## zirconium telluride (Zr7Te) (space group Fm-3m, no. 225), chlorine substitutional on tellurium, 1/4 substitution
r²SCAN+SOC results
density of states within about 0.4 eV of the Fermi energy: 1.149 states/eV per atom

## Zn7S6Te (space group R3m, no. 160), neutral vacancy on the sulfur sublattice (site 3 of 6), calculated in a cell of 42 atoms
r2SCAN meta-GGA results
average nearest-neighbor outward relaxation at the defect site: -0.224 Å
maximum host-atom displacement: 0.567 Å

## Mn-Co compound Mn3Co2 (space group C2/m, no. 12), (110) surface, 8.8-Å-thick slab
DFT (PBEsol) results
remark: doubtful
average nearest-neighbor distance: 2.305 Å
vertical distance between the film's topmost and bottommost nuclei: 7.719 Å
separation of the closest pair of atoms: 2.229 Å

## Ba-Au-Cu compound Ba2AuCu (space group Amm2, no. 38)
DFT (PBEsol) results
a: 4.584 Å
b-axis lattice constant: 4.527 Å
lattice parameter c: 12.09 Å
density ρ: 7.084 g/cm3
average nearest-neighbor distance: 2.988 Å
separation of the closest pair of atoms: 2.691 Å